{"compound": "cubic InP(111)B/rhombohedral Sb2Te3(0001)", "method": "r2SCAN+rVV10 with HSE06 band edges", "valence offset (film less substrate) [eV]": -0.126, "conduction offset (film less substrate) [eV]": 1.04}
{"compound": "MAX-phase Zr2InN(0001)/hexagonal MoS2(0001)", "method": "r2SCAN+rVV10", "shortest distance across [Å]": 2.59, "interface dipole [eV]": -0.289}
{"compound": "amorphous B2O3 on 4H-SiC", "method": "r²SCAN", "remark": "a learned potential made the glass", "insulator density [g/cm³]": 1.55, "insulator's optical permittivity": 1.93}
{"compound": "Nb(110) on top of ZrO2(001) (baddeleyite structure)", "method": "r2SCAN+rVV10 with HSE06 band edges", "electron barrier [eV]": 1.03}